Within HSE06 hybrid DFT, Lu3Au3Sb4 [I-43d] is found to have a calculated Eg^dir of 1.19 eV. wolframite-type iron(II) tungstate was studied in DFT (PBE), where its calculated Eg^dir equals 0.07 eV. EuTiO3 [I4/mcm] was studied in HSE06 hybrid DFT, where its calculated Eg^dir equals 0.58 eV and its mass density equals 6.99 g/cc. Measurements on EuTiO3 (perovskite type, Pm-3m) find a density of 6.952 g/cm³ (X-ray cell volume). Cu3PdO4 [P2/c] was studied in r2SCAN meta-GGA, where its calculated Eg^dir equals 0.60 eV. As8S14 [P-1] was studied in r²SCAN+rVV10, where its calculated Eg^dir equals 1.12 eV. Within HSE06 hybrid DFT, Cu4RbCl5 [I-4] is found to have a calculated Eg^dir of 2.73 eV, a mass density of 3.65 g/cc and an energy relative to competing phases of 35 meV per atom. Within HSE06 hybrid DFT, LuHSe [P-6m2] is found to have a calculated Eg^dir of 2.72 eV. PSI3 [P2_1/m] was studied in r²SCAN+D4, where its calculated Eg^dir equals 1.76 eV.